Simulation summary

third transition state in the aqueous cleavage of the Si-Si bond of Si(SiH3)(OH)2-SiH3 (a cluster model of silicon) by HF, 6 further explicit waters, etchant at 1 mol/L, associative path; at this point: H transfer; ωB97M-V/SMD//B3LYP-D4; charge of the central Si in Knizia's intrinsic atomic orbital scheme 1.56 e; IAO charge on the leaving Si -0.11 e
amorphous InGaZnO4 with 6.9 OH per nm², loss peak (mostly the umbrella of CH3 bonded to C) in the infrared difference spectrum (after less before, reacting groups only, field normal to the surface, 20 cm-1 line width) of the step O-SiH2(NHtBu)* + H2O → O-SiH2(OH)* + tBuNH2 (earlier: SiH2(NHtBu)2 binds at O-H and loses NHtBu as tBuNH2), 1.2 nm² cell; r²SCAN+rVV10 (remark: not checked against measurements; one small patch, and a learned potential made the glass; the product may have lower forms); loss of infrared intensity per cell, expressed as that of a single line of equal height 10 km/mol
anatase TiO2 (I41/amd), Mg on Ti's site next to interstitial H, charge 0, spin 1/2, about Cs symmetry, nucleus: H with 1 O at 0.97 Å, part of the defect, 4.58 Å from the atom with the most spin; r²SCAN on HSE06 geometries (remark: this charge is never the stable one); isotropic component of the ¹H hyperfine tensor -0.01 MHz; electron–nuclear dipolar coupling A_dip of ¹H (A∥ = A_iso + 2A_dip) 0.69 MHz; site spin magnetisation (Voronoi-cell integration) 0.000 electrons
reaction H2O* + O* → 2 OH* on Al/Cu-terminated θ-CuAl2(101); harmonic transition-state theory on rev-vdW-DF2 (remark: this method missed its lab check on barriers); log10 of the forward rate constant in s⁻¹ at 200 °C, per site at unit coverages 11.6; log10 of the forward rate constant in s⁻¹ at 300 °C, per site at unit coverages 11.6; log10 of the forward rate constant in s⁻¹ at 400 °C, per site at unit coverages 11.7; log10 of the reverse rate coefficient in s⁻¹ per surface site at 300 °C, for unit coverages of the reacting species 10.0
α-Al2O3(0001) bearing 15.3 bridging OH per nm² (hydroxylated), reaction O-H* + SiMe(OMe)3 → O-SiMe(OMe)2* + MeOH (first ligand exchange), calculated in a cell of 1.37 square nanometers; rev-vdW-DF2//r²SCAN+rVV10 (remark: not checked against measurements); energy change on reactant adsorption (adsorbed minus separated) -0.82 eV; reaction energy from separated reactants to separated products -0.32 eV; final-state energy with the by-product desorbed, referenced to the isolated reactants (best site found) -0.50 eV; energy of the adsorbed products relative to the separated reactants, prior to desorption -0.97 eV; desorption energy of the gaseous byproduct 0.65 eV
RuTi (Pm-3m), Zr migration by the vacancy mechanism, starting from Zr on Ru's site and a vacancy of Ru, whose lowest pair has Zr moved to Ti's site; optB86b-vdW on r²SCAN geometries (remark: not checked against measurements; a structure wasn't relaxed in its final electronic state; an upper bound; activation energies built on it missed their lab check); 3D migration barrier 4.31 eV
P on Si's site with added H near the interface of nitrided SiO2 on the polar faces of 4H-SiC, 3.3 Å inside 4H-SiC at interface 1 with nitrided SiO2 (Si face, (0001)); HSE06 (remark: one site in one model; not checked against measurements); binding energy E_b referenced to an isolated H atom, positive for a bound state, with the defect charge unchanged at +1 0.67 eV
In-Ga-Zn oxide (amorphous, 2:1:3 metal atomic ratio), 90 O atoms, undefected host, quenched structure no. 7; r²SCAN (remark: not checked against measurements; a learned potential made the glass); initial-state O 1s BE shift vs. the overall O mean, averaged over the 6 atoms with 1 Ga and 2 Zn nearest neighbors -0.21 eV; initial-state O 1s BE shift vs. the overall O mean, averaged over the 3 atoms with 2 In and 1 Ga nearest neighbors -0.25 eV; mean deviation of the initial-state 1s binding energy from the all-oxygen average for the 8 oxygen atoms bonded to 2 In, 1 Ga and 1 Zn 0.12 eV; initial-state O 1s BE shift vs. the overall O mean, averaged over the 5 atoms with 2 In and 1 Zn nearest neighbors -0.27 eV; initial-state O 1s BE shift vs. the overall O mean, averaged over the 13 atoms with 2 In and 2 Zn nearest neighbors 0.12 eV; initial-state O 1s BE shift vs. the overall O mean, averaged over the 6 atoms with 3 In and 1 Zn nearest neighbors -0.08 eV
W(110), with half a layer of O in threefold hollows (2×1), N atom (in H3N2; bonded to 2 H and N, and to W of the surface) of the adsorbed product of the step N2H4 → NHNH2* + H* (N2H4 dissociates at a bond to H), coverage 0.88 per nm²; RPBE ΔSCF on r²SCAN+rVV10 geometries (remark: not checked against measurements; the product may have lower forms); N 1s CLS (reference: N bonded to 2 H and N in N2H4 gas, adsorbate-free surface WF added) -0.25 eV
vitreous TiSi2O6, one Ne atom, at one cell's bottleneck, in a ring of 1 Ti, 7 Si and 8 O atoms, centred 1.75 Å from the nearest atom of the undisturbed glass, closest contact Ne to O 2.46 Å; r²SCAN on r²SCAN+rVV10 geometries (remark: not checked against measurements; a learned potential made the glass); overall permeation barrier along the optimal minimum-energy path (MEP) through the glass, referenced to the isolated gas species 0.42 eV; percolation barrier for diffusion through the glass, measured from the deepest site 0.48 eV
amorphous In-Ga oxide (In:Ga = 1:1), In atom (bonded to 6 O; to 7 O without the defect; 2.21 Å from the defect) at an O vacancy (charge 0; the missing O was bonded to 2 In and 2 Ga; nearest metals Ga at 1.3 Å, In at 1.9 Å, In at 2.2 Å, Ga at 2.6 Å and Ga at 3.6 Å); r²SCAN (remark: such values missed their lab check, which had only other elements; a learned potential made the glass); C_Q (e²qQ/h) of ¹¹⁵In -66 MHz; EFG asymmetry parameter η 0.60
single Al adatom at a close-packed step of fcc Co(100); transition-state theory on RPBE (remark: the same calculation in r2SCAN+rVV10 missed its lab check on barriers); per-path rate constant for hopping along the foot of the step at 25 °C 1.9e+07 s⁻¹; per-path rate constant for hopping along the foot of the step at 100 °C 2.3e+08 s⁻¹; per-path rate constant for hopping along the foot of the step at 250 °C 3.9e+09 s⁻¹; per-path rate constant for hopping along the foot of the step at 400 °C 1.9e+10 s⁻¹
coherent Si0.5Ge0.5/Si(001) heterostructure with Si0.5Ge0.5 strained to the substrate, Ge atom (bonded to 3 Si at 2.42 to 2.49 Å; 2.0 Å from the defect's centre; 0.8 Å into the Si0.5Ge0.5 from the interface) at a Si vacancy (charge -1; spin moment 1 μB; 2.1 Å into the Si0.5Ge0.5 from the interface) in a stack; PBEsol ΔSCF on HSE06 geometries (remark: atoms' shifts narrowly missed their lab check; one small model of the interface); initial-state term of ΔE_B(Ge 2p) relative to the same atom in the defect-free model -0.60 eV; final-state contribution to the Ge 2p core-level shift relative to the same atom without the defect -0.20 eV
MgO (Fm-3m), Zr on Mg's site, charge +1, 1 unpaired electron, no free-carrier scattering, 1e20 defects/cm³; r²SCAN + T-matrix and Boltzmann transport (remark: this method missed its lab check on dopants that give free carriers; leaves out scattering by the defect's spin or reorientation); average phonon-defect relaxation rate 1/τ at 2 THz, mass mismatch only 0.95 ns⁻¹; average phonon-defect relaxation rate 1/τ at 3 THz, mass mismatch only 8.8 ns⁻¹; average phonon-defect relaxation rate 1/τ at 4 THz, mass mismatch only 89 ns⁻¹; average phonon-defect relaxation rate 1/τ at 6 THz, mass mismatch only 110 ns⁻¹; average phonon-defect relaxation rate 1/τ at 8 THz, mass mismatch only 32 ns⁻¹; average phonon-defect relaxation rate 1/τ at 12 THz, mass mismatch only 20 ns⁻¹
monoclinic hafnia (P21/c, monoclinic), iridium at the hafnium position (Ir_{Hf}), charge 0, spin 1/2, about C1 symmetry, nucleus: O with 1 Ir at 2.13 Å and 3 Hf at 2.17 to 2.32 Å, 2.13 Å from the atom with the most spin; HSE06; ¹⁷O Fermi contact term -6.07 MHz; anisotropic part b of the ¹⁷O hyperfine interaction (A∥ = a_iso + 2b) -3.41 MHz; ¹⁷O quadrupolar coupling constant C_Q -4.21 MHz; EFG asymmetry parameter η 0.22; site spin magnetisation (Voronoi-cell integration) 0.017 electrons; s-projected spin magnetization within the atom's PAW sphere 0.001 electrons
Rh(111) (clean surface), Si atom (bonded to O and 3 C) of intact adsorbed SiMe3(OH), 1.01 nm⁻² coverage; r²SCAN+rVV10; Si–O bond length 1.70 Å; shortest Si–C bond 1.85 Å; longest Si-C bond distance 1.86 Å; height above the topmost non-hydrogen atom of the adsorbate-free surface 3.5 Å